α-cristobalite SiO₂(101) at a hydroxyl coverage of 4.9 nm⁻² (one OH per silanol Si), reaction O-AlEt2* + H → O-AlEt* + C2H6 (ligand's removal by a hydrogen atom; following O-H* + AlEt3 → O-AlEt2* + C2H6; the grafted Al is bonded to one O and one OH of the surface), 1.63 nm² cell | rev-vdW-DF2//r2SCAN+rVV10 (remark: not checked against measurements) | reactant adsorption energy (negative if bound): -0.07 eV | reaction energy with reactants and products at infinite separation: -1.16 eV | reaction energy from isolated reactants to adsorbed products (before desorption): -1.42 eV | desorption energy of the gas-phase product: 0.26 eV
4H-SiC, N–N complex (N_C–N_C), in its lowest form at each charge | DFT-HSE06 (remark: the pair may not be bound; not checked against measurements) | relaxation volume of the defect with charge +2, electron chemical potential at the VBM: -5.3 Å^3 | ΔV_rel (q = +2, E_F = E_C): -4.6 Å^3 | slope of defect formation energy vs. (001) biaxial tensile strain, charge state +2, Fermi level at VBM: 58 meV/% | minimum ∂E_form/∂ε over orientations, uniaxial tension along [100] with lateral relaxation, charge state +2, Fermi level at E_v: 19 meV/% | max. dE_f/dε over orientations (uniaxial stress ∥ [100], tensile ε > 0, q = +2, E_F = E_VBM): 25 meV/%